DFT results

Crystal, Symmetry, Case, Method, Remark, Result
amorphous In-Ga oxide (In:Ga = 1:5), -, "Ga atom (bonded to 5 O; 3.69 Å from the defect) at an O vacancy (charge 0; the missing O was bonded to 3 Ga; nearest metals Ga at 1.5 Å, Ga at 1.8 Å, Ga at 2.1 Å, Ga at 3.2 Å and Ga at 3.5 Å)", LAK on r2SCAN geometries, such values missed their lab check; a learned potential made the glass, quadrupole coupling C_Q of ⁷¹Ga -14.9 MHz
cubic diamond (carbon), -, interstitial Au, HSE06, the guest may have taken a host atom's site, "distance from the Au atom to its nearest neighbour, C (charge +2) 1.90 Å; distance from the Au atom to its nearest neighbour, C (charge +1) 1.90 Å; distance from the Au atom to its nearest neighbour, C (charge 0) 1.87 Å; distance from the Au atom to its nearest neighbour, C (charge -1) 1.87 Å"
clean tungsten (110) surface, -, "reaction HfCl4 → HfCl3* + Cl* at a full inhibitor layer of hexanethiol (bound by HexSH → C6H13S* + ½ H2; 6.1 per nm²), less one molecule per cell,, A = 1.48 nm², P = 10 Pa", transition-state theory on r2SCAN+rVV10, "not checked against measurements; from a constrained structure, not a true saddle; the inhibitors move aside, over an unknown barrier; the reference layer relaxed to a lower form; the top may be a constrained point on the way into the layer; with estimated vibrations", "log10 of the net rate per site in s⁻¹, ignoring competing reactions (150 °C) -15.4; log10 of the net rate per site in s⁻¹, ignoring competing reactions (250 °C) -12.6; log10 of the net rate per site in s⁻¹, ignoring competing reactions (350 °C) -10.6"
a-HfO2 (6.7 OH/nm²), -, "reaction O-[C6H15Si]* + HfCp(NMe2)3 → O-Hf(C5H5)(NMe2)2* + [C6H15Si]NMe2 (HfCp(NMe2)3 = (cyclopentadienyl)tris(dimethylamido)hafnium) at a full inhibitor layer of butyl(dimethylamino)dimethylsilane (bound by SiMe2(nBu)(NMe2) + H* → SiC6H15* + C2H7N; 2.5 per nm²), lateral cell area: 1.19 nm²", ωB97M-V//r2SCAN+rVV10, "not checked against measurements; from a constrained structure, not a true saddle; one patch of a glass that a learned potential made", transition-state energy (relative to the separated reactants) 3.22 eV; activation barrier (from the adsorbed state) 4.10 eV
(0001)-oriented GaN with an otherwise H-terminated surface and one Si in place of the nearest top atom of the same kind that is not bound to the reacting site, -, "reaction CH3* + H* → CH4(g) (recombinative desorption) at two neighbouring top atoms (Ga-CH3 and Ga-H), θ_H = 0.75 ML, cell area 1.05 nm²", r2SCAN+rVV10, -, Bader charge of the reacting H atom at the transition state 0.09 e; Bader charge of the reacting C atom at the transition state -0.43 e
gaseous Hf(NEtMe)3, -, name: tris(ethylmethylamido)hafnium, r2SCAN-D4//ωB97X-D3(BJ), not checked against measurements, vertical ionization energy 5.33 eV; adiabatic ionization energy (the cation is rearranged) 4.82 eV
amorphous In-Ga-Zn oxide (In:Ga:Zn = 2:1:2), -, "In atom (bonded to 5 O at 2.08 to 2.28 Å), defect-free, quenched sample 2", r2SCAN, "such values missed their lab check, which had only other elements; a learned potential made the glass", quadrupole coupling C_Q of ¹¹⁵In -233 MHz; field-gradient asymmetry η 0.85
gas-phase reaction YCl3 → YCl2 + Cl, -, -, PBE0-D3(BJ), -, Y-Cl distance to the leaving ligand in the reactant 2.431 Å; total Wiberg-Mayer bond order to the leaving ligand 0.94; relaxed force constant of the bond that breaks 194 N/m; Bader charge on the leaving ligand in the reactant -0.72 e; electronic dissociation energy to unrelaxed fragments 514 kJ/mol
a-InGaO (In:Ga = 2:1), -, "In atom (neighbours O at 2.10, 2.14, 2.17, 2.19, 2.22 and 2.46 Å; nearest metal In at 3.15 Å; 2.83 Å from the defect) at interstitial H (charge +1; as a hydroxyl; nearest metals Ga at 2.5 Å, Ga at 2.6 Å, In at 2.7 Å, In at 2.8 Å and In at 2.9 Å)", r2SCAN ΔSCF, "not checked against measurements; a learned potential made the glass; without the cell's charged background, about 0.2 eV higher per unit of positive charge", core-level In 3d binding-energy shift (relative to its element's mean in the defect-free film) 0.35 eV
molybdenum trichloride oxide, P21/c, -, RPBE//rev-vdW-DF2, not checked against measurements; has imaginary modes; open d shells are described poorly without a U, energy of formation (from solid Mo and O₂ gas and Cl₂ gas) -1.1 eV per atom
B on Ta's site in amorphous Ta4N5, -, mean over sites, RPBE on r2SCAN geometries, not checked against measurements; a learned potential made the glass; some hops don't start from their lowest state; sites were chosen for an easy hop of the host's atom, barrier to hop into a neighbouring Ta vacancy 0.84 eV
FeSi-type ruthenium monosilicide, -, interstitial Co, r2SCAN with HSE06 band edges, "an unsure finite-size correction; a lower state may be missing; spin-orbit coupling matters here, and is left out; less sure for a partly filled d or f shell; a charge may not be stable; this method missed its lab check", transition level above valence band (+1/0) 0.48 eV; transition level below conduction band (+1/0) 0.26 eV; transition level above valence band (0/-1) 0.59 eV; transition level below conduction band (0/-1) 0.15 eV
amorphous Si3N4 with 4.3 NH2 and 4.3 NH per 100 Å² of surface, -, "tetrakis(ethylmethylamido)hafnium adsorbed on a full inhibitor layer of acetic acid (bound by AcOH + NH2* → C2H3O2* + NH3; 4.3 per nm²), less one molecule per cell,, lateral cell area: 1.16 nm²", ωB97M-V//r2SCAN+rVV10, not checked against measurements; crowded by its periodic images; one patch of a glass that a learned potential made; the slab has a lower form, molecular adsorption energy (negative if bound) -1.33 eV
InGaZnO4 quenched into the amorphous state at 270 K ps⁻¹, -, "O atom (of a hydroxyl; neighbours In at 2.18 Å (which has 6 O), In at 2.23 Å (6 O); H at 0.992 Å; 0.99 Å from the defect) at interstitial H (charge -1; as a hydroxyl; nearest metals Zn at 2.6 Å, In at 2.6 Å, In at 2.7 Å, Ga at 3.0 Å and In at 3.4 Å)", r2SCAN ΔSCF, "a learned potential made the glass; metals trap two of the electrons, and in HSE06 such forms are almost never as stable as charge +1; without the cell's charged background, about 0.2 eV higher per unit of positive charge", core-level O 1s binding-energy shift (relative to its element's mean in the defect-free film) 0.24 eV
aluminum replacing hafnium paired with a vacancy of oxygen at the 180-degree domain wall on (110) in polar orthorhombic (Pca21) HfO2, -, "with the tetragonal pattern reversed and the polar layers in register, charge +1, defect at (0, 0, 0) and (0.25, -0.25, 0.25) of the non-polar parent's cell, 3-fold O site, one defect per 73 Å² of wall, wall moving with oxygen crossing the cation plane", PBEsol on r2SCAN+rVV10 geometries, not checked against measurements; depends on the cell's width, barrier for the same area of wall without the defect 0.276 eV
pair of neutral He and Cr atoms in vacuum, -, "b = 0 trajectory on the lowest electronic state found, as a function of relative translational energy", scalar-relativistic ωB97M-V, not checked against measurements, distance of closest approach (at 1 eV) 1.652 Å; distance of closest approach (at 3 eV) 1.325 Å; distance of closest approach (at 10 eV) 1.045 Å; distance of closest approach (at 30 eV) 0.802 Å; distance of closest approach (at 100 eV) 0.543 Å; distance of closest approach (at 300 eV) 0.3659 Å
one Ga atom on free-standing 1L 1H-MoS2 with a 21.8°-misoriented 5-7 tilt boundary with S-S bonds, -, -, HSE06+rVV10 on r2SCAN+rVV10 geometries, the same calculation in r2SCAN+rVV10 missed its lab check, "binding energy (at its deepest site, against the free atom, positive if bound) 2.78 eV; energy relative to the free atom (at the transition state for passing through) -1.44 eV; energy relative to an adatom on the pristine sheet (at its deepest site) -1.27 eV; energy relative to an adatom on the pristine sheet (at the transition state for passing through) 0.06 eV"
pair of neutral H and Kr atoms in vacuum, -, "lowest electronic state found, relative to the separated-atom limit", scalar-relativistic ωB97M-V, not checked against measurements, interaction energy (2 Å apart) 0.565 eV; interaction energy (2.2 Å apart) 0.344 eV; interaction energy (2.4 Å apart) 0.212 eV; interaction energy (2.6 Å apart) 0.132 eV
IF2⁻ + F dissociation channel of electron attachment to an isolated IF3 molecule, -, -, CCSD(T)//ωB97X-D3(BJ), not checked against measurements, thermochemical threshold energy at 0 K -0.94 eV
bare Mo(110), -, "F atom (bonded to 3 Mo of the surface; one of 2 alike) of reacted XeF2 (split into Xe (on Mo) and 2 × F (on Mo)), coverage 0.89 per nm²", PBEsol ΔSCF on r2SCAN+rVV10 geometries, "its lab check passed, but had no case like this; other products may be lower", "core-level F 1s binding energy (from the Fermi level, calibrated to one measured line) 684.76 eV"
hafnium zirconate, Pc, "interstitial In, ordered alloy, at the energy minimum of the migration path", HSE06, depends on the cell's size; a rival form or path lies close; not checked against measurements, "lowest principal value of the elastic dipole (positive if it expands the crystal) (charge +3, Fermi level at the valence band top) 26.1 eV; middle principal value of the elastic dipole (positive if it expands the crystal) (charge +3, Fermi level at the valence band top) 31.6 eV; highest principal value of the elastic dipole (positive if it expands the crystal) (charge +3, Fermi level at the valence band top) 50.1 eV"
amorphous In-Ga oxide (In:Ga = 3:1), -, "O atom (bonded to 2 In and 1 Ga at 1.92 to 2.11 Å), defect-free, quenched sample 4", r2SCAN, such values missed their lab check; a learned potential made the glass, quadrupole coupling C_Q of ¹⁷O 4.55 MHz; field-gradient asymmetry η 0.64
the gas-phase dissociative ionization e⁻ + LaH3 → LaH2 + H⁺ + 2 e⁻, -, -, r2SCAN-D4//ωB97X-D3(BJ), not checked against measurements, thermochemical threshold energy at 0 K 16.40 eV
"180° domain wall parallel to (21-30) in BeO (wurtzite, P6_3mc)", -, "an IDB* broken by a kink at every 2.5 cells, which steps forward by shifting these kinks along, with both directions across the polar axis strained by +4%", LDA on r2SCAN+rVV10 geometries, not checked against measurements, wall energy 230.7 mJ/m²; barrier for the whole wall to move one step 160.2 mJ/m²
clean monoclinic ZrO2(-111) surface, -, "F atom (in F5W; bonded to W, and to Zr of the surface; F-W 2.06 Å, F-surface Zr 2.19 Å) of reacted WF6 (split into F5W (on O and Zr) and F (on Zr)), areal coverage of 0.75 per square nanometer", PBEsol ΔSCF on r2SCAN+rVV10 geometries, "its lab check passed, but had no case like this; other products may be lower", "core-level F 1s binding energy (from the vacuum level of the adsorbate-free surface, calibrated to one measured line) 690.27 eV"
the gas-phase dissociative ionization e⁻ + Se(vinyl)2 → Se(vinyl)⁺ (rearranged) + C2H3 + 2 e⁻, -, -, CCSD(T)//ωB97X-D3(BJ), not checked against measurements; a ground state's spin is unsure, thermochemical threshold energy at 0 K 11.48 eV
gas-phase ion-pair formation e⁻ + SiCl3(dmae) → SiCl3⁻ + dmae⁺ (rearranged) + e⁻, -, dmae: 2-dimethylaminoethoxo, ωB97M-V//ωB97X-D3(BJ), not checked against measurements, thermochemical threshold energy at 0 K 6.94 eV
Ni2Al3, P-3m1, "O_{i} migration, O adjacent to 2 Al and 1 Ni at the highest saddle for diffusion parallel to the (001) plane", r2SCAN, -, Bader charge of O -1.57 e; Bader volume of O 12.2 Å³
single Ni adatom on Si(100)-(2×1):H (1 H per Si dimer atom), -, -, r2SCAN+rVV10, "the adatom is metastable, as it's lower once it enters or rearranges the surface; it lies within the top layers, so is no ordinary adatom", distance to the nearest Si atom (at its lowest site) 2.18 Å; height above the clean surface's outermost atom (at its lowest site) -1.80 Å; Bader charge (at its lowest site) -0.64 e; magnitude of its Hirshfeld spin moment (at its lowest site) 0.00 μB
an O vacancy holding two H in amorphous In-Ga-Zn oxide (In:Ga:Zn = 10:1:1), -, -, HSE06, a learned potential made the glass; not checked against measurements; in r2SCAN it would probably ionise first at some sites, "standard deviation over sites of the lowest single-hop barrier (charge 0, H moves among the metals) 0.30 eV"
amorphous In2O3, -, "O atom (bonded to 3 In; 3.91 Å from the defect) at interstitial H (charge -1; as a hydroxyl; nearest metals In at 2.6 Å, In at 2.6 Å, In at 2.8 Å, In at 2.9 Å and In at 3.0 Å)", HSE06 on r2SCAN geometries, "such values missed their lab check; a learned potential made the glass; it may ionize in a larger cell; metals trap two of the electrons, and in HSE06 such forms are almost never as stable as charge +1; includes a lasting rearrangement of the glass", quadrupole coupling C_Q of ¹⁷O 5.29 MHz
reaction Ru(CH2CHCH2)(cod)* → Ru(CH2CHCH2)* + cod* on Ru(0001), -, "cod: 1,5-cyclooctadiene", r2SCAN+rVV10//rev-vdW-DF2, this method puts whole depositions too far uphill, reaction energy (each species adsorbed separately) -0.37 eV